DFT results

Within PBE+U, monoclinic Ca3CoGe2O8 (C2/c, No. 15) is found to have a maximum site-projected spin moment of 2.730 μB. monoclinic ordered ZnSn0.5Ge0.5N2 (Pc, No. 7) (-0.5% equibiaxial strain in (010)) was studied in PET-OMat-S (machine-learned potential), where its strain energy per atom equals 0.588 meV atom⁻¹ and its half-trace of the in-plane stress tensor (compression negative) equals -1.436 GPa. Within PET-OMat-S (machine-learned potential), cubic Ni-Co-Sn compound Ni2CoSn (Fm-3m, No. 225) is found to have an elastic stiffness constant C11 of 123.1 GPa, an elastic stiffness constant C12 of 162.5 GPa and an elastic stiffness constant C44 of 76.44 GPa. cubic tin lead germanide (SnPb3Ge4) (P-43m, No. 215) was studied in GGA-PBEsol, where its crystallographic density D_x equals 6.984 g/cm3, its average nearest-neighbour interatomic distance equals 2.690 Å, its cell parameter a equals 6.258 Å and its average distance from the Pb site to its 4 nearest neighbors equals 2.724 Å.